DFT results

When an O atom (bonded to 2 In, 1 Ga and 1 Zn; 3.01 Å from the defect) at interstitial H (charge -1; as H on metal; nearest metals In at 1.7 Å, Ga at 2.4 Å, In at 2.6 Å, In at 3.1 Å and In at 3.2 Å) in amorphous InGaZnO4 is calculated with HSE06 on r2SCAN geometries (remark: such values missed their lab check; a learned potential made the glass; usually not the lowest form at this charge), the ¹⁷O quadrupole coupling constant (C_Q) is 2.47 MHz.
When an O atom (bonded to 1 In, 1 Ga and 2 Zn; 3.81 Å from the defect) at interstitial H (charge -1; as H on metal; nearest metals Ga at 1.7 Å, Zn at 1.8 Å, Zn at 2.7 Å, Ga at 3.0 Å and Ga at 3.1 Å) in amorphous In-Ga-Zn oxide (In:Ga:Zn = 2:2:1) is calculated with HSE06 on r2SCAN geometries (remark: such values missed their lab check; a learned potential made the glass; usually not the lowest form at this charge), the ¹⁷O quadrupole coupling constant (C_Q) is 4.74 MHz.